Simulation summary

At the HSE level, Li2GeF6 (P42/mnm) shows a calculated smallest direct band-gap energy E_g,dir of 8.81 eV.
According to r2SCAN+rVV10, a (110)-oriented full-Heusler YPd2Sn surface has a surface energy γ of 1.28 J/m2.
At the r²SCAN level, Ba2CaH6 (P-3) shows a calculated smallest direct band-gap energy E_g,dir of 3.31 eV.
At the DFT code (PBEsol) level, SiO2: α-quartz with 1 N and 3 H added, in charge state +1, structure fa051f shows an energy change from the start of -1.23 eV.
According to GGA-PBE, a (001)-oriented BaIr2Sn2 surface (P4/nmm) has a surface energy γ of 0.85 J/m2.
According to our DFT code (PBEsol), BN: monolayer hexagonal BN with 2 C and 2 O added, structure 59882c has an energy change from the start of 1.82 eV.
According to DD-r2SCANH with spin-orbit coupling, YO(OH) (P21/m) has a smallest vertical gap relative to the band gap E_g, both from DD-r2SCANH of 0.06 eV.
At the PBE0 level, CsScO2 (P63/mmc) shows a PBE0 band gap of 4.56 eV.
At the r²SCAN level, Mg2Cu3Si (P63/mmc) shows a density of 5.31 g/cm^3, an E_hull (compound itself excluded from the hull) of -79 meV atom⁻¹, an E_coh per atom of 3.54 eV/atom and a DOS at the Fermi level of 0.22 per eV per atom.
According to r²SCAN, K4NaAlO4 (I-4) has a density of 2.59 g/cm^3 and an E_coh per atom of 3.79 eV/atom.
At the r²SCAN level, Si: silicon with 1 Li and 1 H added, and 1 Si removed, in charge state −2, structure a3d10f shows an energy change from the start of -0.69 eV.
At the r²SCAN level, CuScTe2 (I-42d) shows a formation energy from the elements of -0.75 eV/atom.
At the r2SCAN+rVV10 level, CaBi2S4 (C2/m) shows a magnetic moment per atom of 0.00 Bohr magnetons per atom.
At the r²SCAN level, TaON (Pnma) shows a density of 12.35 g/cm^3, an E_hull (compound itself excluded from the hull) of 260 meV atom⁻¹ and an E_coh per atom of 7.12 eV/atom.
According to VASP (PBE, initial state), a surface of H2N–Si–O–Si(NH)–F dimers (strain ε = +0.5%) has a Si 2p XPS shift of the left-hand atom of 0.62 eV and a right-atom Si 2p core level shift of 0.99 eV.
According to r2SCAN+U+rVV10, Fe3Si4O10Cl2 (P-1) has an exfoliation energy of 17.0 meV/Å² and an exfoliation energy excluding the vdW contribution of 2.9 meV/Å².